First-principles data

formula & space group & system & functional & remark & substitutional energy [eV] \\
\hline
HfPtS2Se2 & Pm & Sb replacing Se (next to 2 Hf and 1 Pt), 1 in every 8 substituted & LAK & doubtful: it includes the strain energy of another functional's geometry & 1.81 \\
rock-salt hafnium(IV) carbide & - & Mn replacing Hf, 1 in every 16 substituted & DFT-PBE & - & 3.69 \\
Ba2MgInGe2 & Pmm2 & Cd replacing Mg, 1 in every 4 substituted & DFT-PBE & doubtful: it includes the strain energy of another functional's geometry & -0.06 \\
NaInF4 & R-3m & Cd substituting for In, 1 in 4 & DFT-PBEsol & - & 3.93 \\